lead vanadium sulfide PbVS₃ (Cmc2₁, no. 36), AFM, alternating (001) planes
functional: r²SCAN
largest atomic spin magnetic moment: 0.895 μ_B

C₄F₆ (R3̄m, no. 166), under 3 GPa
functional: HSE06+D3
computed energy band gap: 7.51 eV

palladium telluride PdTe (P6₃mc, no. 186)
functional: r²SCAN
computed energy band gap: 0.00 eV
experiment: PdTe (NiAs type, P63/mmc): band gap = 0 eV (a metal, no gap)

Sr2CoGe6 (C2/m)
functional: GGA-PBE
total magnetic moment per atom: 0.00 μB/atom

Nd-Co-Cd compound NdCo₂Cd (Pmma, no. 51)
functional: MACE-MPA-0 (machine-learned potential)
formation energy per atom: -0.11 eV per atom

Cd₂MgSSe₂ (P3m1, no. 156)
functional: vdW-DF-cx
remark: doubtful: the gap is so narrow that the bands may be inverted
CBM effective mass: 0.20 m0

Co4Pt5In (P4/mmm)
functional: LDA
longitudinal sound speed in the polycrystalline material: 4.772 km s⁻¹
speed of sound (shear waves, polycrystal): 2.397 km s⁻¹
elastic-constant Debye temperature T_D: 336.9 K

CsCl-type PuS
functional: HSE
computed energy band gap: 0.00 eV
experiment: PuS (Fm-3m): band gap = 0.24 eV

Ti2AlCN2 (I4mm), at 8 GPa
functional: r²SCAN
density: 4.932 g/cm³
average nearest-neighbor distance: 2.067 angstrom
average nearest-neighbor distance at the 6-coordinate Al site: 2.074 angstrom

Cu-In compound CuIn₃ (Pm3̄m, no. 221)
functional: GGA-PBEsol
formation energy per atom: 0.18 eV per atom

W-Pt compound W₂Pt₃ (I4/mmm, no. 139)
functional: PET-OMAD-S (machine-learned potential)
volume: 15.1 A^3/atom

iridium nickel silicide Ir₃NiSi₂ (Fmmm, no. 69)
functional: GGA-PBEsol
electronic DOS in a window of about ±0.4 eV centered on the Fermi energy: 0.669 states/eV per atom
relative energy E_rel (reference: P4̄m2 ordering): 13.18 meV per atom

Co-In-Ga-Al compound Co₆InGa₃Al₂ (Cm, no. 8)
functional: SevenNet-l3i5 (machine-learned potential)
formation energy per atom: -0.32 eV per atom

hafnium platinum silicide Hf₂Pt₃Si₄ (P3̄m1, no. 164)
functional: r²SCAN
formation energy per atom: -0.63 eV per atom

cadmium hafnium fluoride CdHfF₆ (P4/mmm, no. 123), (001)-plane biaxial strain: -0.75%
functional: LDA
volume: 18.3 A^3/atom

Br (Immm, no. 71)
functional: HSE06+D3(BJ)
remark: doubtful: it includes the strain energy of another functional's geometry
relative total energy (Cmce phase taken as zero): 253.0 meV per atom

aluminum indium selenide AlIn₂Se₃ (P1, no. 1), uniaxial [010] strain of +3.6%, laterally clamped
functional: r²SCAN+D3(BJ)
computed smallest direct gap: 1.100 eV

ScPd2 (Fd-3m)
functional: TPSS
volume: 17.2 A^3/atom

Rh₂YB₂C (I4/mmm, no. 139), under 5 GPa
functional: r²SCAN+SOC
volume: 12.0 A^3/atom

NaHoO2 (R-3m)
functional: r²SCAN
largest atomic spin magnetic moment: 3.879 μ_B

GdLaGeN₂O₂ (P3m1, no. 156)
functional: HSE
computed energy band gap: 2.59 eV

Pd-Mg-Al compound Pd₄Mg₃Al (P4/mmm, no. 123), ordered, space group P4/mmm, 50% unlike pairs
functional: mBEEF
electronic DOS in a window of about ±0.4 eV centered on the Fermi energy: 0.350 states/eV per atom
relative energy E_rel (reference: Im3̄m ordering): -5.365 meV per atom

calcium vanadium selenide CaV₂Se₄ (Pnma, no. 62)
functional: r²SCAN
volume: 21.2 A^3/atom

ruthenium molybdenum nitride RuMoN₂ (R3̄m, no. 166)
functional: MS2
electronic DOS in a window of about ±0.2 eV centered on the Fermi energy: 0.780 states/eV per atom
⟨v_F⟩: 4.135 10⁵ m/s

Li-Nb-Os-Sn compound LiNbOsSn (F4̄3m, no. 216)
functional: GGA-PBEsol
directional harmonic mean hole mass ⟨1/m_h*⟩⁻¹: 0.492 m0
VRH shear modulus G: 81.11 GPa
VRH Young's modulus: 211.7 GPa
stiffness matrix element C11: 253.6 GPa
stiffness matrix element C12: 144.7 GPa

Ca-Mg-Co compound CaMgCo₄ (F4̄3m, no. 216), under uniaxial strain of +1.5% in the [001] direction
functional: GGA-PBEsol
density: 5.965 g/cm³
average nearest-neighbor distance: 2.565 angstrom
smallest first-neighbour distance of magnesium: 2.858 angstrom
distance from magnesium to the furthest atom in its first coordination sphere: 3.005 angstrom
average Poisson strain: -0.532 %

Ca2LuAu7P3 (I-4m2)
functional: r²SCAN
electronic DOS in a window of about ±0.4 eV centered on the Fermi energy: 0.350 states/eV per atom

lithium lead oxide Li₂PbO₃ (Cmc2₁, no. 36)
functional: GGA-PBEsol
speed of sound (shear waves, polycrystal): 1.934 km s⁻¹
elastic-constant Debye temperature T_D: 278.3 K

C6H4S4 (P21/c), at 6 GPa
functional: r²SCAN+D3(BJ)
lattice parameter a: 12.80 angstrom
b lattice parameter: 3.521 angstrom
unit cell dimension c: 16.94 angstrom
density: 2.223 g/cm³
average nearest-neighbor distance: 1.301 angstrom
smallest first-neighbour distance of sulfur: 1.726 angstrom

Ru-Ni-Al compound RuNiAl₂ (P4/mmm, no. 123), (100)-plane biaxial strain: +1%
functional: r²SCAN
volume: 12.7 A^3/atom

Ag-Al-Sn compound Ag₆AlSn₃ (Cm, no. 8)
functional: LDA
computed energy band gap: 0.00 eV

Ag-Sn compound Ag₈Sn (I4/mmm, no. 139)
functional: SOGGA11
volume: 19.2 A^3/atom